## diamond-cubic germanium in Fd-3m, #227, complex of a substitutional N dopant and a substitutional Ga dopant, at the measured lattice, charge -1, spin 1/2, about C3v symmetry, nucleus: Ge with 4 Ge at 2.45 to 2.47 Å, 6.36 Å from the atom with the most spin, mean of 6 alike
DFT-HSE06 results
remark: the cell is far too small for this state; sensitive to the k-mesh
spin density integrated over the atom's Voronoi cell: 0.012 electrons
site-projected net spin of s character (PAW sphere): 0.004 electrons
local p-channel spin population (PAW-sphere projection): 0.003 electrons

## diamond cubic Si in Fd-3m, Au on Si's site next to Ga on Si's site, charge 0, spin 1, about C3v symmetry, nucleus: Si with 4 Si at 2.35 to 2.36 Å, 5.94 Å from the atom with the most spin, mean of 6 alike
r2SCAN on HSE06 geometries results
remark: the ground state is unsure
spin density integrated over the atom's Voronoi cell: 0.033 electrons

## zincblende gallium(III) phosphide in F-43m, #216, complex of a P vacancy defect and N incorporated on the P sublattice, charge 0, spin 1/2, about C1 symmetry, nucleus: P with 4 Ga at 2.35 to 2.38 Å, 6.16 Å from the atom with the most spin
DFT-HSE06 results
remark: this charge is never the stable one
spin density integrated over the atom's Voronoi cell: 0.025 electrons
site-projected net spin of s character (PAW sphere): 0.003 electrons
local p-channel spin population (PAW-sphere projection): 0.011 electrons
d-orbital spin population in the atom's PAW sphere: 0.001 electrons

## cubic yttria, complex of an O vacancy defect and N incorporated on the O sublattice, charge 0, spin 1/2, about C1 symmetry, nucleus: Y with 5 O at 2.18 to 2.27 Å, 4.21 Å from the atom with the most spin
DD-PBE0 on HSE06 geometries results
spin density integrated over the atom's Voronoi cell: 0.200 electrons

## rutile (titania), Ru incorporated on the Ti sublattice, charge +1, spin 3/2, about D2h symmetry, nucleus: Ti with 6 O at 1.90 to 2.00 Å, 3.01 Å from the atom with the most spin, mean of 2 alike
PBEsol on HSE06 geometries results
spin density integrated over the atom's Voronoi cell: 0.012 electrons

## zinc-blende InP in F-43m, Se on P's site next to a vacancy of In, charge -1, spin 1/2, about Cs symmetry, nucleus: P with 4 In at 2.56 to 2.58 Å, 4.06 Å from the atom with the most spin, mean of 2 alike
DFT-HSE06 results
spin density integrated over the atom's Voronoi cell: 0.042 electrons
site-projected net spin of s character (PAW sphere): 0.002 electrons
local p-channel spin population (PAW-sphere projection): 0.024 electrons

## 4H-silicon carbide in P63mc, #186, complex of vanadium incorporated on the Si sublattice and a C-on-Si antisite, 4H polytype, charge -1, spin 1, on the quasi-cubic site of Si and the quasi-cubic site of Si, about C1 symmetry, nucleus: Si with 4 C at 1.85 to 1.91 Å, 3.06 Å from the atom with the most spin
r2SCAN on HSE06 geometries results
spin density integrated over the atom's Voronoi cell: 0.010 electrons

## low quartz (silicon dioxide), complex of a K interstitial defect and C incorporated on the O sublattice, charge 0, spin 1/2, about C1 symmetry, nucleus: Si with 3 O at 1.61 to 1.62 Å and 1 C at 1.82 Å, 1.82 Å from the atom with the most spin
DD-PBE0 on HSE06 geometries results
spin density integrated over the atom's Voronoi cell: 0.012 electrons

## cubic gallium(III) arsenide, complex of an As vacancy defect and C incorporated on the As sublattice, charge +1, spin 1/2, about Cs symmetry, nucleus: C with 4 Ga at 1.98 to 2.08 Å, part of the defect, 6.28 Å from the atom with the most spin
r2SCAN on HSE06 geometries results
remark: this charge is never the stable one
spin density integrated over the atom's Voronoi cell: 0.002 electrons

## ferroelectric orthorhombic hafnia, complex of Y incorporated on the Hf sublattice and Ti incorporated on the Hf sublattice, charge 0, spin 1/2, about C1 symmetry, nucleus: Ti with 7 O at 1.88 to 2.29 Å, part of the defect, 2.15 Å from the atom with the most spin
PBEsol on HSE06 geometries results
remark: a lower, rearranged state exists; the electron may be partly the host's own
spin density integrated over the atom's Voronoi cell: -0.023 electrons

## HZO in Pc, #7, complex of Y incorporated on the Zr sublattice and C incorporated on the O sublattice, polar orthorhombic phase, Hf and Zr in alternate (001) planes, charge +2, spin 1/2, on the O site with 2 Hf and 2 Zr at a mean 2.19 Å, about C1 symmetry, nucleus: Hf with 6 O at 2.02 to 2.30 Å and 1 C at 2.26 Å, 2.26 Å from the atom with the most spin
PBEsol on HSE06 geometries results
spin density integrated over the atom's Voronoi cell: 0.077 electrons

## hexagonal lanthana, complex of an O vacancy defect and Al incorporated on the La sublattice, charge -1, spin 1/2, on the O site with 4 La at a mean 2.39 Å, about Cs symmetry, nucleus: La with 6 O at 2.38 to 2.84 Å, with the most spin, mean of 2 alike
DFT-HSE06 results
spin density integrated over the atom's Voronoi cell: 0.169 electrons
site-projected net spin of s character (PAW sphere): 0.002 electrons
local p-channel spin population (PAW-sphere projection): 0.007 electrons
d-orbital spin population in the atom's PAW sphere: 0.056 electrons
atomic f spin population ρ_f (PAW sphere): 0.011 electrons

## beta-silicon nitride in P63/m, #176, complex of B incorporated on the Si sublattice and Al incorporated on the Si sublattice, charge -1, spin 1/2, about Cs symmetry, nucleus: Si with 4 N at 1.73 to 1.76 Å, 3.22 Å from the atom with the most spin, mean of 2 alike
DD-PBE0 on HSE06 geometries results
spin density integrated over the atom's Voronoi cell: 0.000 electrons

## wurtzite aluminum nitride, complex of a H interstitial defect and Zr incorporated on the Al sublattice, charge +1, spin 1/2, about Cs symmetry, nucleus: Al with 4 N at 1.88 to 1.90 Å, 3.63 Å from the atom with the most spin
r2SCAN on HSE06 geometries results
remark: this charge is never the stable one
spin density integrated over the atom's Voronoi cell: 0.005 electrons

## zincblende SiGe, Co interstitial defect, an ordered alloy, charge +1, spin 1, about Td symmetry, nucleus: Si with 4 Ge at 2.40 Å, 4.61 Å from the atom with the most spin, mean of 12 alike
PBEsol on HSE06 geometries results
spin density integrated over the atom's Voronoi cell: 0.013 electrons

## theta-aluminum oxide, complex of a H interstitial defect and Mg incorporated on the Al sublattice, charge -1, spin 1/2, on the Al site with 6 O at a mean 1.93 Å, about C1 symmetry, nucleus: Al with 4 O at 1.77 to 1.79 Å and 1 H at 1.99 Å, 1.99 Å from the atom with the most spin
DFT-HSE06 results
remark: this charge is never the stable one
spin density integrated over the atom's Voronoi cell: 0.036 electrons
site-projected net spin of s character (PAW sphere): 0.003 electrons
local p-channel spin population (PAW-sphere projection): 0.014 electrons
d-orbital spin population in the atom's PAW sphere: 0.014 electrons